Within evGW0@PBEsol, Hf2TeOH2Br2 (Pm, monoclinic) is found to have a theoretical energy band gap of 2.34 eV. Within HSE06+D3(BJ), TiSn2Te6 (R-3, rhombohedral) is found to have a theoretical energy band gap of 0.00 eV.